Simulation summary

## ScGaAl2N4 (space group P4mm)
r²SCAN results
remark: without LO-TO splitting
highest-frequency Γ mode without LO–TO splitting: 775 1/cm

## LiAlI₄ (lithium aluminum iodide) (space group I4̄)
N12 results
remark: doubtful: it relaxed to a cell whose proportions differ from the given one's by over 8%; without LO-TO splitting
highest-frequency Γ mode without LO–TO splitting: 338 1/cm